Crystal & Space group & Method & Formation energy [eV/atom] \\
\hline
rhombohedral Al₂Ga₃As₄Sb & R3m & PET-OMAD-S (machine-learned potential) & -0.3 \\